First-principles data

Task: estimate the WC result for the (11-20) surface of trigonal AuNiPdSn (P3m1) (slab thickness = 8.0 Å).
Answer: work function φ 4.73 eV

Q: What does LDA give for the (10-10) surface of hexagonal PbZnSSe (P6_3mc) (slab thickness = 10.2 Å)?
A: The valence band maximum below the vacuum level is 5.47 eV.

Q: What does PBE give for the neutral Cl vacancy (V(Cl)) (4-fold site) in orthorhombic KSn2Cl5 (Fmmm) (32-atom host supercell) (remark: doubtful: the cell's symmetry or starting geometry may have kept it from a lower structure)?
A: The average nearest-neighbor outward relaxation at the defect site is 0.176 Å and the maximum host-atom displacement Δr_max is 0.805 Å.

Q: What does PBE+D4 give for the (1 0 0) surface of tetragonal Ga5P3As2 (I-4m2) (slab thickness = 4.0 Å)?
A: The theoretical minimum vertical band gap is 1.752 eV.
As measured, GaP0.6As0.4 (alloy, F-43m) has a smallest direct gap of 2.16 eV (polycrystal, 1e+17 carriers per cm³, 300 K, electroreflectance).

Q: What does SevenNet-0 (machine-learned potential) give for In substituting for Si (In(Si)) (site 2 of 3) in orthorhombic GeSi3O8 (Pmmm) (1 out of 12)?
A: The substitutional energy is 5.79 eV.

Q: What does HSE06 give for a sheet of Bi2InSbTe6 (Pm) (2 layers) (remark: doubtful)?
A: The valence band maximum below the vacuum level is 5.22 eV.

Task: estimate the LDA result for rhombohedral Li2ZrMoO6 (R-3).
Answer: lowest optical-branch frequency at the BZ center (negative for an imaginary mode) 90.39 cm⁻¹, mean high-frequency relative permittivity 6.353, mean long-wavelength refractive index 2.521 and birefringence Δn (n_e − n_o) 0.067

Task: estimate the HSE06@PBE result for an isolated sheet of monoclinic In5GaSe6 (Cm) (1L) (remark: doubtful).
Answer: conduction band minimum below the vacuum level 4.02 eV

Task: estimate the PBE result for the (0 1 0) surface of orthorhombic BaSrCuO3 (Imm2) (slab thickness = 6.0 Å).
Answer: work function φ 2.69 eV

Q: What does PBEsol give for C substituting for Ge (C(Ge)) (site 1 of 3) in trigonal Sn5SiGe6 (P31m) (1 out of 18)?
A: The theoretical electronic gap between occupied and empty levels is 0.000 eV.

Q: What does HSE06 give for tetragonal Mg2TeSe (P-4m2)?
A: The theoretical band-gap energy is 2.83 eV.

Task: estimate the GFN1-xTB (tight binding) result for B4AsN3 (P-43m).
Answer: polycrystalline shear modulus in the Voigt-Reuss-Hill approximation 216.8 GPa, Young's modulus E in the Hill approximation 517.0 GPa, ΔH_mix relative to BAs (F-43m) and BN (F-43m) 572.0 meV atom⁻¹, polycrystalline Poisson's ratio ν (Hill average) 0.192, H_V (empirical estimate) 32.74 GPa and aggregate compressional wave velocity V_P 11.51 km s⁻¹

Q: What does PBEsol give for monoclinic Al2Ga2CO4 (Cc)?
A: The electron band mass is 0.34 m_e.

Task: estimate the PET-OMat-S (machine-learned potential) result for GaAl4BAs6 (Cm).
Answer: bulk elastic modulus 72 GPa

Q: What does PBE give for rhombohedral ScIn3O6 (R3) (remark: doubtful)?
A: The hole conductivity effective mass (directional harmonic mean) is 1.995 m_e.

Task: estimate the PBE result for the (0 0 1) surface of monoclinic magnesium metasilicate (C2/m) (slab thickness = 11.1 Å).
Answer: conduction band minimum below the vacuum level 3.48 eV

Task: estimate the PBE result for orthorhombic Li3PSe2S2 (Fmm2).
Answer: atomic volume 21.7 Å^3/atom

Q: What does PBE give for the neutral N interstitial (N(i)) in hexagonal Ti4GaAlC2 (P-6m2) (32 atoms per supercell, pure elements as reference)?
A: The formation energy E_f is -0.99 eV.

Task: estimate the LDA result for the (1 1 0) surface of chalcopyrite magnesium silicon phosphide (slab thickness = 4.1 Å) (remark: doubtful: it includes the strain energy of another functional's geometry).
Answer: surface energy σ 0.89 J/m²

Task: estimate the r²SCAN result for Hf substituting for Dy (Hf(Dy)) in half-Heusler DyNiSb (dopant: Hf, 25%).
Answer: density of states N(E) averaged over approximately E_F ± 0.4 eV 0.512 states/eV per atom, near-E_F spin polarization -82.14 %, net spin magnetisation per cell 14.24 Bohr magnetons and maximum local spin moment 4.687 Bohr magnetons

Task: estimate the LDA result for monoclinic Cd3InGaGeO8 (Cm) (remark: doubtful: the cell and its end members may not have kept one structure).
Answer: ΔH_mix relative to Cd3In2GeO8 (Cm) and Cd3Ga2GeO8 (Cm) 26.23 meV atom⁻¹

Task: estimate the RPBE result for the (0 1 0) surface of monoclinic HfSnO4 (P2_1/m) (slab thickness = 3.5 Å).
Answer: theoretical minimum vertical band gap 2.990 eV

Task: estimate the PBE+D3(BJ) result for an isolated sheet of monoclinic arsenic selenide (C2/m) (3-layer).
Answer: cleavage energy E_cl 0.54 J/m²

Task: estimate the LDA result for cubic MgZnAl4O8 (F-43m).
Answer: electron band mass 0.38 m_e

Task: estimate the rev-vdW-DF2 result for Bi substituting for Te (Bi(Te)) (site 2 of 4) in monoclinic ZrTiPt2Te8 (P2/m) (dopant: Bi, 6.25%).
Answer: density of states N(E) averaged over approximately E_F ± 0.4 eV 0.479 states/eV per atom

Task: estimate the LDA result for the neutral Ge vacancy (V(Ge)) (next to 1 Ge and 3 Sn) in trigonal SnGe3 (P3m1) (36-atom host supercell).
Answer: density of states N(E) averaged over approximately E_F ± 0.4 eV 0.204 states/eV per atom

Task: estimate the PBE+D3(BJ) result for monoclinic Bi2InSbS6 (Cm).
Answer: a 14.46 Å, b lattice parameter 3.804 Å, c-axis lattice parameter 8.635 Å, density 5.947 g/cm³, mean nearest-neighbor separation 2.574 Å and conventional unit cell angle β 95.11 °

Task: estimate the PBEsol result for a (0001) film of Si3N4 (about 7 Å thick, with As for the outermost N).
Answer: valence band maximum below the vacuum level 5.36 eV

Q: What does EAM (force field) give for the (1 0 0) surface of orthorhombic CoFe (Cmmm) (slab thickness = 4.2 Å)?
A: The surface energy σ is 2.01 J/m².

Task: estimate the PBE+D3(BJ) result for Sn substituting for In (Sn(In)) (next to 4 As) in orthorhombic In2AlAs2Sb (Imm2) (1 out of 10) (remark: doubtful: it includes the strain energy of another functional's geometry).
Answer: substitutional energy 0.52 eV

Task: estimate the vdW-DF-C09 result for the neutral S vacancy (V(S)) (site 1 of 5) in trigonal CdZn5S5Se (P3m1) (36 atoms per supercell, pure elements as reference) (remark: doubtful: it includes the strain energy of another functional's geometry).
Answer: formation energy E_f 4.87 eV

Q: What does MS2 give for an isolated sheet of monoclinic Sn2S3Se (Cm) (2-layer)?
A: The theoretical band-gap energy is 1.33 eV.